DFT results

DFT-HSE06 gives ZrSnSe2S2 (Pmn21) a theoretical electronic band gap of a single layer of 0.65 eV.